DFT results

DFT (PBEsol) predicts that substitutional Co at the Ru site of the Σ5 (210)[001] symmetric tilt grain boundary in CsCl-type RuAl (one impurity atom per 1.19 nm²) (remark: not checked against measurements) has a minimum segregation energy over all sites, relative to a substitutional site in bulk RuAl (negative if bound) of 0.16 eV.